Calculated properties

| Crystal | Space group | Case | Method | Remark | Surface formation energy [J/m²] |
|---|---|---|---|---|---|
| Rh$_3$Ga | Pmmn, no. 59 | (100) slab, thickness t = 6.6 Å | SOGGA | doubtful: it includes the strain energy of another functional's geometry | 2.02 |
| Sc$_5$S$_6$ | C2/m, no. 12 | (010) slab, thickness t = 10.9 Å | DFT (PBEsol) | - | 1.59 |
| MnRu5Ga4 | P4/mmm | (110) surface, 8.4 Å film | WC | doubtful: it includes the strain energy of another functional's geometry | 2.18 |
| yttrium orthotantalate (YTaO$_4$) | I4$_1$md, no. 109 | (110) slab, thickness t = 9.8 Å | r2SCAN meta-GGA | - | 0.97 |
| Sc$_2$ZnAl$_2$ | P4/mbm, no. 127 | (100) slab, thickness t = 13.1 Å | HSE12s | doubtful: it includes the strain energy of another functional's geometry | 1.59 |
| YPdGe$_2$ | P2$_1$/m, no. 11 | (110) slab, thickness t = 8.6 Å | r²SCAN+D3(BJ)-ATM | - | 1.11 |
| Cu$_2$AlTeSe$_2$ | Cmc2$_1$, no. 36 | (110) slab, thickness t = 11.9 Å | MACE-MPA-0 (machine-learned potential) | - | 0.30 |
| IrO3 | R-3c | (11-20) surface, 9.6 Å film | DFT (PBEsol) | - | 0.95 |
| Ti$_2$NiAu | P4mm, no. 99 | (110) slab, thickness t = 8.9 Å | SevenNet-0 (machine-learned potential) | - | 1.26 |
| V$_2$Rh$_3$ | Immm, no. 71 | (010) slab, thickness t = 5.4 Å | r2SCAN meta-GGA | doubtful: it includes the strain energy of another functional's geometry | 2.73 |
| SrCuP | P$\bar{6}$m2, no. 187 | (11$\bar{2}$0) slab, thickness t = 10.1 Å | HSE06 hybrid DFT | doubtful: it includes the strain energy of another functional's geometry | 0.92 |
| MgAgInSe3 | Cm | (010) surface, 8.5 Å film | LAK | doubtful: it includes the strain energy of another functional's geometry | 0.41 |
| Pd$_2$AgSn | Fm$\bar{3}$m, no. 225 | (110) slab, thickness t = 9.0 Å | DFT-LDA | doubtful: it includes the strain energy of another functional's geometry | 1.29 |
| BaAs$_2$P | C2/m, no. 12 | (001) slab, thickness t = 4.5 Å | r2SCAN meta-GGA | - | 0.44 |
| Fe$_5$Co$_4$ | I4/mmm, no. 139 | (110) slab, thickness t = 5.9 Å | EAM (force field) | - | 1.69 |
| Ti2Si | P-62m | (10-10) surface, 11.8 Å film | HSE06 hybrid DFT | doubtful: it includes the strain energy of another functional's geometry | 2.58 |
| Si$_4$C$_3$Sn | R3m, no. 160 | (11$\bar{2}$0) slab, thickness t = 6.6 Å | r2SCAN meta-GGA | - | 1.42 |
| In$_3$GaPAs$_3$ | Cm, no. 8 | (010) slab, thickness t = 8.4 Å | DFT (PBEsol) | - | 0.57 |
| BaSrPdAl | R3m | (11-20) surface, 8.8 Å film | HSE06 hybrid DFT | doubtful: it includes the strain energy of another functional's geometry | 0.53 |
| MnPt$_2$Sn$_4$ | R$\bar{3}$m, no. 166 | (10$\bar{1}$1) slab, thickness t = 11.1 Å | DFT (PBEsol) | - | 0.93 |
| Ga$_2$GeS | I$\bar{4}$2d, no. 122 | (110) slab, thickness t = 4.0 Å | r2SCAN meta-GGA | - | 0.51 |
| Cd$_5$S$_3$Se$_2$ | Immm, no. 71 | (100) slab, thickness t = 3.9 Å | r2SCAN meta-GGA | - | 0.43 |
| MgSc$_3$In$_2$ | P4/mmm, no. 123 | (110) slab, thickness t = 7.5 Å | HSE06 hybrid DFT | doubtful: it includes the strain energy of another functional's geometry | 1.14 |
| TiNb | P4/nmm | (100) surface, 13.0 Å film | DFT (PBEsol) | - | 2.17 |
| Pd2AuCu2 | C2/m | (001) surface, 12.9 Å film | PET-MAD-S 1.6 (machine-learned potential) | - | 1.69 |
| Ir$_2$ZnAl | Fm$\bar{3}$m, no. 225 | (110) slab, thickness t = 10.6 Å | HISS+SOC | doubtful: it includes the strain energy of another functional's geometry | 2.52 |
| MoPt$_5$Cu$_4$ | P4/mmm, no. 123 | (110) slab, thickness t = 3.9 Å | vdW-DF2 | doubtful: it includes the strain energy of another functional's geometry | 1.29 |
| Hf$_4$RhCu | P4/mmm, no. 123 | (110) slab, thickness t = 9.0 Å | WC | doubtful: it includes the strain energy of another functional's geometry | 2.14 |
| Ca$_3$Zn$_2$Ga | P4/mmm, no. 123 | (110) slab, thickness t = 5.1 Å | PET-OMat-S (machine-learned potential) | - | 0.55 |
| CuBiS$_2$ | R$\bar{3}$m, no. 166 | (11$\bar{2}$0) slab, thickness t = 10.4 Å | DFT (PBEsol) | - | 0.35 |
| GaAl2PAs2 | Immm | (100) surface, 5.4 Å film | r2SCAN meta-GGA | - | 0.89 |
| In$_2$SbTe | P4/mmm, no. 123 | (110) slab, thickness t = 12.2 Å | r2SCAN meta-GGA | - | 0.27 |